Compound; Symmetry; Case; Method; Remark; Total magnetic moment per atom [Bohr magnetons per atom]
MnPt3O6; Cmmm; -; r2SCAN; not the ground state; 0.50
monoclinic FeCSi; C2/m; magnetic ordering: ferromagnetic; optB86b-vdW; -; 0.15
trigonal Co₂AuCu₂In; P3m1; -; r2SCAN; -; 0.49
W3VS6Se2; P3m1; -; HSEsol; -; 0.08